Computed values

Q: What does rev-vdW-DF2 give for SiHF2* on Mo(321) (remark: this method missed its lab check)?
A: The formation energy relative to HF(g), SiH4(g) and H2(g) is -4.56 eV.

Task: estimate the rev-vdW-DF2 result for SiHCl2 adsorbed on Si-terminated tetragonal MoSi2(112) precovered with 4.0 N(CH3)2 per nm² (simulation cell of 1.24 nm² in the surface plane) (remark: this method missed its lab check on clean surfaces).
Answer: formation energy relative to HCl(g), SiH4(g) and H2(g) -1.82 eV

Task: estimate the r2SCAN+rVV10//rev-vdW-DF2 result for CHCCH adsorbed on Ru(10-11) (remark: the same calculation in rev-vdW-DF2 missed its lab check).
Answer: E_f (vs. CH4(g), H2(g)) 2.46 eV

Task: estimate the DD-PBE0 result for Cl_O in amorphous In-Zn oxide (In:Zn = 1:2) (O site, originally CN = 3 with r(O–Zn) = 1.87, 1.89 Å and r(O–In) = 2.13 Å, EC − EF = 0, w.r.t. ½Cl2 and ½O2) (remark: a learned potential made the glass; not checked against measurements; one site in one model).
Answer: formation energy at charge +1 0.95 eV

Task: estimate the RPBE//rev-vdW-DF2 result for SiI adsorbed on the (110) facet of Mo3Si with Si as the terminating layer (remark: the same calculation in rev-vdW-DF2 missed its lab check).
Answer: formation energy relative to SiH4(g), HI(g) and H2(g) -1.17 eV

Task: estimate the r²SCAN result for F on O's site in amorphous In-Ga oxide (In:Ga = 2:1) (at an O site originally bonded to Ga at 1.85 Å, In at 2.17 Å, In at 2.18 Å, Ga at 2.23 Å, Fermi level at the conduction band minimum, against ½F2 and ½O2) (remark: a learned potential made the glass; not checked against measurements; one site in one model).
Answer: formation energy at charge +1 -0.90 eV and formation energy at charge -1 1.08 eV

Q: What does HSE06 (relaxed in HSE06) give for chlorine incorporated in place of oxygen in an amorphous oxide of In, Ga and Zn in the atomic ratio 3:2:1 (parent site O, CN = 4: Ga 1.97 Å, In 2.12 Å, In 2.19 Å, In 2.22 Å, Fermi level: CBM, references: ½Cl2, ½O2) (remark: a learned potential made the glass; not checked against measurements; one site in one model)?
A: The formation energy at charge +1 is 2.13 eV and the formation energy at charge -1 is 4.31 eV.

Q: What does r²SCAN give for F_O in amorphous In-Ga oxide (In:Ga = 1:2) (fourfold oxygen site, bonds before substitution 1.93, 1.95 and 1.97 Å to Ga and 2.15 Å to In, εF at the CBM, ½F2 and ½O2 as references) (remark: a learned potential made the glass; not checked against measurements; one site in one model; may include the glass's own relaxation)?
A: The formation energy at charge +1 is -1.07 eV.